formula & symmetry & functional & energy of formation [eV per atom] \\
\hline
Nb$_{2}$B$_{3}$ & Cmcm & DFT (PBEsol) & -0.84 \\
Ba$_{2}$MgZnN & P4/mmm & r2SCAN meta-GGA & -0.31 \\